{"formula": "MnNiPtAl", "sg": "I-4m2", "xc": "r2SCAN", "ΔEf [eV per atom]": -0.71}
{"formula": "K2BaPb4", "sg": "C2/c", "xc": "r2SCAN", "dNN(Pb–Pb) [Å]": 3.09, "distance between the nearest potassium and lead atoms [Å]": 3.53, "distance between the nearest barium and lead atoms [Å]": 3.80}